cubic BAs, Nb substitutional on B | DD-RSH-CAM | nearest-neighbour Nb–B distance, charge state +1 2.16 Å | off-center displacement of Nb (charge state +1) 2.00 Å | nearest-neighbour Nb–B distance, charge state 0 2.12 Å | off-center displacement of Nb (charge state 0) 2.04 Å | nearest-neighbour Nb–B distance, charge state -1 2.12 Å | off-center displacement of Nb (charge state -1) 2.03 Å